According to DFT-r2SCAN, CoP2 (Pa-3) has a net moment of 0.0 μB/atom. At the DFT-HSE06 level, RbAuS (Cmcm) shows a calculated least direct gap of 3.14 eV. At the r2SCAN, Reuss's bound at 300 K level, Co2FeSi (Fm-3m) shows a Reuss bulk modulus at 300 K by r2SCAN of 217.6 GPa. According to r2SCAN+rVV10, LiLaBiSb (Cmcm) has a density of 7.16 g/cm³, an energy above competing phases of 219 meV/atom, a cohesive energy of 3.59 eV/atom and a states at Fermi level of 0.39 per eV per atom. According to DFT-PBEsol, Hf₂CBi (P6₃/mmc) has a phonon-limited resistivity at 300 K of 15 μΩ cm. At the DFT-r2SCAN level, TaNiPt (I4mm) shows an energy of formation of -0.6 eV/atom. According to DFT-r2SCAN, CsNb₂HO₅ (Imm2) (spin polarization neglected) has an energy of formation of -2.4 eV/atom. At the r2SCAN, of the electrons alone, at long wavelengths level, BaLaBiSeS₃ (Pnma) shows a refractive index of 2.750 and a birefringence of 0.197. At the DFT-PBEsol level, Y₄NiCu₃Si₄ (P6̄m2) shows a volume of 18 Å³/atom. At the r2SCAN+rVV10 level, BaTl₄As₂ (Cmmm) shows a share of sunlight that a flat surface absorbs of 44 %, a plasmonic quality −ε1/ε2 at 1550 nm of 0.26, a reflectance at 1550 nm of 69 %, a transmittance of daylight through a film 10 nm thick of 22 %, a contrast of the reflectance between polarisations at 1550 nm of 18 points and a ratio of the second-greatest to the greatest of the three principal plasma energies of 0.96. At the DFT-r2SCAN level, LiCuGeS₃ (Cmc2₁) shows a net moment of 0.0 μB/atom. At the DFT-r2SCAN level, Na₂SrZnSb₂ (Pmc2₁) shows a density of 4.38 g/cm³, an energy above competing phases of -9 meV/atom and a cohesive energy of 2.49 eV/atom.